Within r2SCAN+rVV10, a surface O atom (bonded to 2 Al, and to Si of the adsorbate; accepting an H bond from O; 0.2 Å above the adsorbate-free surface's top heavy atom) beside the adsorbed product of the step O-H* + SiMe2(NMe2)2 → O-SiMe2(NMe2)* + HNMe2 on hydroxylated α-Al₂O₃(0001) (15.3 bridging OH/nm²) (coverage 0.73 × 10¹⁴ cm⁻²) (remark: the product may have lower forms) is found to have a shortest O–Al bond of 1.85 angstrom, a max. O-Al bond distance of 2.07 angstrom, an O–Si(ads) bond length of 1.64 angstrom and a d(H···A) of the H-bond accepted from O of 2.24 angstrom.